Simulation summary

compound, system, method, deformation energy of the surface [eV], deformation energy of the adsorbate [eV], interaction energy of the deformed adsorbate and surface [eV], nonlocal dispersion term of the adsorption energy [eV], zero-point energy change on adsorption [eV], highest harmonic wavenumber of the adsorbate [cm-1]
SiH4 adsorbed on α-quartz SiO2(10-10) with 7.6 vicinal silanols per nm², "adsorbed without dissociation, 0.76/nm²", r2SCAN+rVV10, 0.00, 0.00, -0.22, -0.13, 0.04, 2245